B- and P-doped silica glass with B:P:Si = 3:2:14 (simulated as Si$_{28}$B$_6$P$_4$O$_{75}$), one Ar atom, static structure, most stable location in one simulation box, center-to-nearest-atom distance in undisturbed glass: 3.11 Å, shortest contact: Ar···O 3.14 Å; r2SCAN+rVV10 (remark: the glass is a bond-switching model); harmonic vibrational frequency of the guest's highest mode with the glass atoms frozen: 100 cm-1; 2nd highest harmonic vibrational wavenumber of the guest in the rigid glass: 90 cm-1; rigid-host harmonic frequency ω of guest mode 3 (in descending order of frequency): 60 cm-1
a-GeS$_2$, one H2 molecule, static structure, most stable location in one simulation box, center-to-nearest-atom distance in undisturbed glass: 3.29 Å, shortest contact: H···S 3.15 Å; r2SCAN+rVV10 (remark: a learned potential made the glass); harmonic vibrational frequency of the guest's highest mode with the glass atoms frozen: 4320 cm-1; 2nd highest harmonic vibrational wavenumber of the guest in the rigid glass: 300 cm-1; rigid-host harmonic frequency ω of guest mode 3 (in descending order of frequency): 210 cm-1; rigid-host harmonic frequency ω of guest mode 4 (in descending order of frequency): 190 cm-1; rigid-host harmonic frequency ω of guest mode 5 (in descending order of frequency): 140 cm-1; rigid-host harmonic frequency ω of guest mode 6 (in descending order of frequency): 120 cm-1
amorphous silicon oxycarbide with 9% C and no H (modelled as Si42C10O64), one Ar atom, at one cell's bottleneck, in a ring of 6 Si, 1 C and 5 O atoms, centred 1.79 Å from the nearest atom of the undisturbed glass, closest contact Ar to O 2.44 Å, at the transition state; r2SCAN+rVV10 (remark: the glass is a bond-switching model); harmonic vibrational frequency of the guest's highest mode with the glass atoms frozen: 300 cm-1; 2nd highest harmonic vibrational wavenumber of the guest in the rigid glass: 280 cm-1
a-TiO$_2$, one He atom, static structure, most stable location in one simulation box, center-to-nearest-atom distance in undisturbed glass: 2.58 Å, shortest contact: He···O 2.62 Å; r2SCAN+rVV10 (remark: a learned potential made the glass); harmonic vibrational frequency of the guest's highest mode with the glass atoms frozen: 250 cm-1; 2nd highest harmonic vibrational wavenumber of the guest in the rigid glass: 230 cm-1; rigid-host harmonic frequency ω of guest mode 3 (in descending order of frequency): 80 cm-1
Si$_{22}$C$_{22}$O$_{33}$H$_{66}$ supercell representing low-k OSG (SiCOH) with one terminal methyl per Si, one Ar atom, at the transition state in the bottleneck of one simulation cell, centered 2.17 Å from the nearest atom of the unperturbed glass, shortest contact Ar···H 2.64 Å; r2SCAN+rVV10 (remark: the glass is a bond-switching model); harmonic vibrational frequency of the guest's highest mode with the glass atoms frozen: 140 cm-1; 2nd highest harmonic vibrational wavenumber of the guest in the rigid glass: 80 cm-1
a-SiO$_2$, one H2O molecule, static structure, most stable location in one simulation box, center-to-nearest-atom distance in undisturbed glass: 2.82 Å, shortest contact: H···O 2.39 Å; r2SCAN+rVV10 (remark: a learned potential made the glass); harmonic vibrational frequency of the guest's highest mode with the glass atoms frozen: 3860 cm-1; 2nd highest harmonic vibrational wavenumber of the guest in the rigid glass: 3750 cm-1; rigid-host harmonic frequency ω of guest mode 3 (in descending order of frequency): 1600 cm-1; rigid-host harmonic frequency ω of guest mode 4 (in descending order of frequency): 330 cm-1; rigid-host harmonic frequency ω of guest mode 5 (in descending order of frequency): 250 cm-1; rigid-host harmonic frequency ω of guest mode 6 (in descending order of frequency): 230 cm-1
amorphous SiBCN with 8% H (modelled as Si28B24N54C8H10), one triplet O2 molecule, at one cell's lowest site, centred 3 Å from the nearest atom of the undisturbed glass, closest contact O to H 2.94 Å, at rest; r2SCAN+rVV10 (remark: the glass is a bond-switching model; bonds of the glass change; the search can miss sites where the gas takes an electron or reacts; counted from a lower form of the glass); harmonic vibrational frequency of the guest's highest mode with the glass atoms frozen: 1600 cm-1; 2nd highest harmonic vibrational wavenumber of the guest in the rigid glass: 110 cm-1; rigid-host harmonic frequency ω of guest mode 3 (in descending order of frequency): 90 cm-1; rigid-host harmonic frequency ω of guest mode 4 (in descending order of frequency): 70 cm-1; rigid-host harmonic frequency ω of guest mode 5 (in descending order of frequency): 60 cm-1; rigid-host harmonic frequency ω of guest mode 6 (in descending order of frequency): 50 cm-1
H-containing amorphous SiOCN (11 at.% H, simulated as Si$_{40}$O$_{40}$N$_{18}$C$_{10}$H$_{14}$), one Ne atom, static structure, most stable location in one simulation box, center-to-nearest-atom distance in undisturbed glass: 2.65 Å, shortest contact: Ne···H 2.65 Å; r2SCAN+rVV10 (remark: the glass is a bond-switching model); harmonic vibrational frequency of the guest's highest mode with the glass atoms frozen: 50 cm-1; 2nd highest harmonic vibrational wavenumber of the guest in the rigid glass: 40 cm-1
amorphous Si4O5N2, one H2O molecule, at one cell's lowest site, centred 2.26 Å from the nearest atom of the undisturbed glass, closest contact H to O 2.05 Å, at rest; r2SCAN+rVV10 (remark: a learned potential made the glass; for the intact gas, which may also react with the glass); rigid-host harmonic frequency ω of guest mode 7 (in descending order of frequency): 300 cm-1; rigid-host harmonic frequency ω of guest mode 8 (in descending order of frequency): 280 cm-1; rigid-host harmonic frequency ω of guest mode 9 (in descending order of frequency): 190 cm-1
OSG (SiCOH) with two methyl groups per three Si atoms (modeled as Si$_{27}$C$_{18}$O$_{45}$H$_{54}$), one Ar atom, at the transition state in the bottleneck of one simulation cell, centered 1.77 Å from the nearest atom of the unperturbed glass, shortest contact Ar···H 2.46 Å; r2SCAN+rVV10 (remark: the glass is a bond-switching model; what the saddle joins is unconfirmed; the top is approximate, as no saddle converged); harmonic vibrational frequency of the guest's highest mode with the glass atoms frozen: 120 cm-1; 2nd highest harmonic vibrational wavenumber of the guest in the rigid glass: 70 cm-1
hydrogenated amorphous silicon carbonitride (SiCN:H) with 39% H (modelled as Si36N22C28H54), one N2 molecule, at one cell's bottleneck, centred 1.94 Å from the nearest atom of the undisturbed glass, closest contact N to H 2.20 Å, at the transition state; r2SCAN+rVV10 (remark: the glass is a bond-switching model; a lower path may be missing); harmonic vibrational frequency of the guest's highest mode with the glass atoms frozen: 2480 cm-1; 2nd highest harmonic vibrational wavenumber of the guest in the rigid glass: 220 cm-1; rigid-host harmonic frequency ω of guest mode 3 (in descending order of frequency): 180 cm-1; rigid-host harmonic frequency ω of guest mode 4 (in descending order of frequency): 170 cm-1; rigid-host harmonic frequency ω of guest mode 5 (in descending order of frequency): 140 cm-1
amorphous fluorinated silicon oxide (SiOF) with 7 at.% fluorine (simulation cell Si$_{36}$F$_8$O$_{68}$), one N2 molecule, at the transition state in the bottleneck of one simulation cell, centered 2.49 Å from the nearest atom of the unperturbed glass, shortest contact N···F 2.69 Å; r2SCAN+rVV10 (remark: the glass is a bond-switching model); harmonic vibrational frequency of the guest's highest mode with the glass atoms frozen: 2490 cm-1; 2nd highest harmonic vibrational wavenumber of the guest in the rigid glass: 210 cm-1; rigid-host harmonic frequency ω of guest mode 3 (in descending order of frequency): 200 cm-1; rigid-host harmonic frequency ω of guest mode 4 (in descending order of frequency): 140 cm-1; rigid-host harmonic frequency ω of guest mode 5 (in descending order of frequency): 130 cm-1
organosilicate glass (SiCOH) with 25% of the bridging O atoms replaced by CH$_2$ (Si$_{32}$C$_{16}$O$_{48}$H$_{32}$ supercell), one Ar atom, at the limiting constriction of one cell, ringed by 10 Si, 3 C and 7 O atoms, centre 1.68 Å from the nearest atom of the unperturbed matrix, nearest contact Ar–H at 2.31 Å, in the transition state; r2SCAN+rVV10 (remark: the glass is a bond-switching model); harmonic vibrational frequency of the guest's highest mode with the glass atoms frozen: 230 cm-1; 2nd highest harmonic vibrational wavenumber of the guest in the rigid glass: 120 cm-1
BSG oxide with a 4:15 B-to-Si atomic ratio (simulation cell Si$_{30}$B$_8$O$_{72}$), one Ar atom, transition state at the bottleneck of one cell, in a ring of 8 Si, 3 B and 11 O atoms, centered 1.92 Å from the nearest atom of the unperturbed glass, shortest contact Ar–O 2.67 Å; r2SCAN+rVV10 (remark: the glass is a bond-switching model); harmonic vibrational frequency of the guest's highest mode with the glass atoms frozen: 240 cm-1; 2nd highest harmonic vibrational wavenumber of the guest in the rigid glass: 130 cm-1
amorphous SiO$_2$ with one OH group per six Si atoms (Si$_{36}$O$_{75}$H$_6$ model), one Ar atom, static structure, most stable location in one simulation box, center-to-nearest-atom distance in undisturbed glass: 3.49 Å, shortest contact: Ar···O 3.49 Å; r2SCAN+rVV10 (remark: the glass is a bond-switching model); harmonic vibrational frequency of the guest's highest mode with the glass atoms frozen: 40 cm-1; 2nd highest harmonic vibrational wavenumber of the guest in the rigid glass: 20 cm-1
amorphous ZrSiO4, one He atom, at one cell's lowest site, centred 2.86 Å from the nearest atom of the undisturbed glass, closest contact He to O 2.87 Å, at rest; r2SCAN+rVV10 (remark: a learned potential made the glass); harmonic vibrational frequency of the guest's highest mode with the glass atoms frozen: 150 cm-1; 2nd highest harmonic vibrational wavenumber of the guest in the rigid glass: 130 cm-1; rigid-host harmonic frequency ω of guest mode 3 (in descending order of frequency): 90 cm-1